compound  case  method  result
gaseous BeBr2  -  PBE0-D3(BJ)  central-atom-to-ligand Be-Br distance 1.945 angstrom; intrinsic atomic orbital charge on the central Be 1.45 e; Bader partial charge on the Be centre 1.68 e
gaseous BeBr⁺  singlet, cation of: beryllium monobromide  ωB97X-D3(BJ)  Be–Br distance 1.871 angstrom